Computed values

crystal, case, functional, remark, "E_seg, 9th → 3rd layer, under a dimer row (negative if favorable) [eV]"
"clean Si(001)-2×1, with its top layer of P", "neutral Pb atom on Si's site, 2.36 nm² cell", rev-vdW-DF2//r2SCAN+rVV10, r2SCAN+rVV10 missed its lab check; includes a rearrangement of the surface, 0.41
Si(001)-(2×1):Br, "neutral Te atom on Si's site, 2.36 nm² surface cell", RPBE//r2SCAN+rVV10, r2SCAN+rVV10 missed its lab check; includes a rearrangement of the surface, -0.09